[TASK] interstitial O near the interface of amorphous SiO2 on amorphous InGaZnO4, 4.7 Å into the amorphous InGaZnO4 from interface 1, bonded to 1 Ga + 1 In + 1 O at charge +2, bonded to 2 Ga + 2 In at charge -2 (remark: one site in one model; the glass itself may hold the carrier; includes a wider rearrangement of the stack; the defect moves or rebonds away from this site; not converged with the cell's size; the same calculation in HSE06 missed its lab check): (0/-2) charge transition level above the VBM of amorphous InGaZnO₄ = 0.95 eV